HfFe5 (F-43m), +2.4% uniaxial strain along [110] / HSE06 / cell volume per atom 14 A^3/atom
monoclinic Cd<sub>4</sub>ZnBeSe<sub>6</sub> (Cm) / HSE12s+SOC / cell volume per atom 25 A^3/atom
hexagonal ZnTiGe (P-6m2) / PBEsol / cell volume per atom 15 A^3/atom
orthorhombic PdRb<sub>2</sub>S<sub>2</sub> (Immm) / AM05 / cell volume per atom 26 A^3/atom
monoclinic SnPb<sub>2</sub>SrTe<sub>4</sub> (P2/m) / optPBE-vdW / cell volume per atom 36 A^3/atom
cubic MnCr<sub>2</sub>Ti (F-43m) / BEEF-vdW / cell volume per atom 12 A^3/atom
orthorhombic TaZrCo<sub>4</sub>Si<sub>4</sub> (Cmmm), +0.8% biaxial strain in the (001) plane / HSE06 / cell volume per atom 13 A^3/atom
orthorhombic ordered Hg<sub>0.8</sub>Zn<sub>0.2</sub>Se<sub>0.8</sub>Te<sub>0.2</sub> (Imm2) / LDA / cell volume per atom 28 A^3/atom